Calculated properties

At the rev-vdW-DF2 level, the reaction MoF* + H* → Mo* + HF* on Si-terminated hexagonal MoSi2(10-11) (remark: the saddle is only one stage's, and another may be higher; DFT didn't follow the whole path) shows a Mo–F distance in the transition state, breaking bond of 3.55 angstrom, a r(F···H) of the newly forming bond in the transition structure of 0.94 angstrom, a ν‡ (magnitude of the imaginary frequency, fixed slab) of 41 1/cm, a q_ads(TS), net Bader charge of 0.26 e and a ZPE difference between transition state and initial state of 0.03 eV. At the rev-vdW-DF2 level, the reaction MoF6* + Si* → MoF5* + SiF* on Si-terminated Mo3Si(110) shows a Mo–F distance in the transition state, breaking bond of 2.15 angstrom, a r(F···Si) of the newly forming bond in the transition structure of 2.27 angstrom, a ν‡ (magnitude of the imaginary frequency, fixed slab) of 134 1/cm, a q_ads(TS), net Bader charge of -1.26 e and a ZPE difference between transition state and initial state of 0.00 eV.